Computed values

| Compound | System | Method | Remark | (+2/+1) charge transition level above the VBM of amorphous Si3N4 [eV] | Depth of the (+2/+1) defect level below the conduction band edge of amorphous Si3N4 [eV] | (+2/+1) charge transition level above the VBM of amorphous SiO2 [eV] | Depth of the (+2/+1) defect level below the conduction band edge of amorphous SiO2 [eV] |
|---|---|---|---|---|---|---|---|
| O vacancy near the interface of SiO2 on Si3N4 (model 2) | 3.2 Å into the amorphous SiO2 from interface 1, at a site bonded to 2 Si | HSE06 | one site in one model; a metastable level; this method missed its lab check | 0.84 | 3.60 | 3.55 | 3.92 |